DFT results

[r2SCAN-L] tetragonal MnFe2Ni intermetallic [No. 139], biaxial ε∥ = +2%, (001) plane: net magnetization = 1.3 Bohr magnetons per atom